First-principles data

Ag2Ga3Al4 in C2/m; DFT-r2SCAN; interband ε2 at 3 eV 11; interband ε2 at 5 eV 2.2
Cs2Tl3Br5 in C2/m; DFT-HSE06; calculated energy gap 3.53 eV
BaAg2S2 in I4/mmm; DFT-r2SCAN; G 23.4 GPa; Young's modulus (Y) 62.0 GPa; Poisson's ratio (μ) 0.33; ρ 6.09 g cm⁻³; bulk modulus 59.9 GPa; A^U 0.46
Ba2InO3Cl in P4/nmm; DFT-r2SCAN; in-plane (ab) hole effective mass 0.63 m_0
Y5TaRu6 in Immm; DFT-r2SCAN; closest Ta–Ru contact distance 2.73 Å; closest Y–Ru contact distance 2.82 Å
In2Se in I41/amd; r2SCAN+rVV10; worst-axis ρ0λ 45.2 ×10⁻¹⁶ Ω m²
NbOI3 in C2; r2SCAN+rVV10; band-gap shift per unit pressure -16.4 meV/GPa; calculated band gap volume deformation potential 0.26 eV; calculated change in the smallest direct energy gap per unit volumetric strain 0.17 eV; bulk modulus 15.8 GPa
TlInSn2Cl8 in P-1; r2SCAN+rVV10; calculated minimum vertical gap between the valence and conduction bands 3.02 eV; calculated Eg^SOC 2.83 eV
Sc4AsSe2S in P2/m; DFT-r2SCAN; arsenic electric field gradient (Vzz) 0.36 ×10²¹ V/m²; ηQ(As) 0.15; magnitude of e²qQ/h at the As site 2.71 MHz; highest pure quadrupole resonance frequency of arsenic 1.36 MHz; sulfur electric field gradient (Vzz) -0.53 ×10²¹ V/m²; ηQ(S) 0.44
La4AsN2Te2 in C2/m; r2SCAN+rVV10; closest La–N contact distance 2.22 Å; closest La–As contact distance 3.02 Å; closest La–Te contact distance 3.44 Å
LaAu3Zn4 in P4/mmm; DFT-r2SCAN; closest Au–Zn contact distance 2.60 Å; closest La–Au contact distance 3.28 Å
Ti8NiPd3 in P4/mmm; DFT-r2SCAN; optical absorption per unit volume of a small spherical particle in water between 400 and 700 nm 15 μm²/μm³; optical absorption per unit volume of a small spherical particle in water between 700 and 1350 nm 3.9 μm²/μm³
Li6Gd(BO3)3 in P21/c; r2SCAN shifted to the HSE06 gap; n (λ = 589 nm, E at 23° to c) 1.59; b-axis refractive index at 589 nm 1.64; refractive index at 589 nm in a direction 38° from the a axis 1.64
Ru2Sn3 in Pcca, Mössbauer signal from 119Sn nuclei; DFT-r2SCAN; site-averaged isomer shift δIS (CaSnO3 or SnO2 reference) 1.92 mm/s
Ruddlesden–Popper Li2La2Ti3O10; r2SCAN + spin-orbit coupling; spin-orbit-induced spin splitting in the valence band 0.00 meV; k-linear spin-splitting coefficient of the valence band 0.00 eV Å; conduction-band spin splitting 0.00 meV; linear spin-splitting coefficient of the conduction band 0.00 eV Å
YBi3S6 in P21/m; r2SCAN + spin-orbit coupling; spin-orbit-induced spin splitting in the valence band 0.00 meV; k-linear spin-splitting coefficient of the valence band 0.00 eV Å; conduction-band spin splitting 0.00 meV; linear spin-splitting coefficient of the conduction band 0.00 eV Å